DFT results

## Hf4NbFe5 (space group P4/mmm), spins ferromagnetic
LDA (VWN) results
net magnetic moment: 0.1 μB per atom

## C6H18Cr2N12 (space group No. 148), at p = 1 GPa
DD-RSH-CAM results
net magnetic moment: 0.2 μB per atom

## Rb2MoOCl5 (space group No. 107)
mBJ results
net magnetic moment: 0.1 μB per atom

## MgLa2CrO6 (space group R-3)
AM05 results
net magnetic moment: 0.2 μB per atom

## HTT La2NiO4, under uniaxial strain of +1.5% in the [001] direction
DFT-PBEsol results
remark: not the ground state
net magnetic moment: 0.1 μB per atom

## LaLuRu2O6 (space group No. 146)
DFT (r2SCAN) results
net magnetic moment: 0.2 μB per atom

## MgNi2O4 (space group Cmcm)
DFT-PBEsol results
net magnetic moment: 0.2 μB per atom

## Ta2MnFeIr2Al2 (space group No. 115)
hybrid DFT (HSE06) results
net magnetic moment: 0.1 μB per atom

## KRbMnF5 (space group No. 47)
LDA+U results
net magnetic moment: 0.5 μB per atom

## MnFe5Ga4 (space group No. 123)
DFT (LDA) results
net magnetic moment: 0.4 μB per atom

## MoS2 (space group Pa-3), at 2 GPa
DFT (r2SCAN) results
net magnetic moment: 0.7 μB per atom

## VPt2S6 (space group R-3), spins ferromagnetic
DFT (r2SCAN) results
net magnetic moment: 0.1 μB per atom

## Ni2Cu4Al (space group R3m), -0.8% biaxial strain in the (0001) plane
DFT-PBEsol results
net magnetic moment: 0.0 μB per atom

## V2Se3 (space group No. 148)
PBEsol+SOC results
remark: doubtful: the run may have ended in a false, metastable or unconverged electronic or spin state
net magnetic moment: 0.2 μB per atom

## Fe2P2O7 (space group No. 14)
MS1 results
net magnetic moment: 0.7 μB per atom

## MnFeRhGe (space group No. 216), (111) biaxial strain, ε∥ = -2.4%, ε⊥ = 0
DFT (LDA) results
net magnetic moment: 1.0 μB per atom

## FeCo2Ni (space group No. 119), (001) biaxial strain, ε∥ = +1.6%, ε⊥ = 0
DFT (LDA) results
net magnetic moment: 1.5 μB per atom

## murchisite (Cr5S6)
hybrid DFT (HSE06) results
remark: not the ground state
net magnetic moment: 1.6 μB per atom
measured: saturation moment per atom 0.05 μB (ordered NiAs type, maximum value, in ferrimagnetic state above 158 K)

## monoclinic FeNbO4 (space group P2/c), +2% biaxial strain in the (001) plane, other dimensions held
mBJ results
net magnetic moment: 0.8 μB per atom

## Ni2MnTaO6 (space group No. 146)
DFT-PBEsol results
net magnetic moment: 0.4 μB per atom

## Mo4Rh8Co3Ni (space group No. 8), under biaxial strain of -1% in the (010) plane
hybrid DFT (HSE06) results
net magnetic moment: 0.4 μB per atom

## BaFePtP2 (space group No. 22), under uniaxial strain of -4.5% in the [110] direction
DFT-PBEsol results
net magnetic moment: 0.0 μB per atom

## Ca2RhZnO6 (space group No. 12), at p = 5 GPa
DFT-PBEsol results
net magnetic moment: 0.3 μB per atom

## Y2TiMoCSi2 (space group Cm), Cm order with 33% unlike pairs
hybrid DFT (HSE06) results
net magnetic moment: 0.1 μB per atom

## Co4Ag3 (space group No. 166), under uniaxial strain of +0.75% in the [11-20] direction
DFT (r2SCAN) results
net magnetic moment: 1.1 μB per atom

## BeMnS2 (space group I-42d), at 3 GPa
DFT (r2SCAN) results
net magnetic moment: 0.0 μB per atom

## pyrochlore Y2V2O7, under biaxial strain of +2.25% in the (111) plane
hybrid DFT (HSE06) results
net magnetic moment: 0.2 μB per atom

## Mo2CrPdN (space group No. 123)
DFT (LDA) results
net magnetic moment: 0.0 μB per atom

## PuAl3 (space group No. 221)
DFT (LDA) results
remark: not the ground state
net magnetic moment: 1.3 μB per atom

## NiMn2NbO6 (space group P1)
hybrid DFT (HSE06) results
net magnetic moment: 0.1 μB per atom

## Ba2RuZnO6 (space group I4/mmm), on the lattice of Sr2RuZnO6
PBEsol+SOC results
net magnetic moment: 0.2 μB per atom

## ordered Cs0.25Rb0.75GdS2 (space group No. 166)
DFT (r2SCAN) results
net magnetic moment: 1.8 μB per atom